Simulation summary

[rev-vdW-DF2] HI(ads) → H(ads) + I(ads) on Co/Si-terminated CoSi(100) with a preadsorbed I coverage of 6.0 nm⁻², slab cell with a surface area of 1.17 nm²: d(I–H) at the transition state for the bond being cleaved = 1.93 angstrom, magnitude of the TS imaginary frequency with the slab atoms held fixed = 741 cm⁻¹, net charge on the adsorbate at the saddle point (Bader partitioning) = -0.23 e, zero-point energy correction to the forward activation energy = -0.08 eV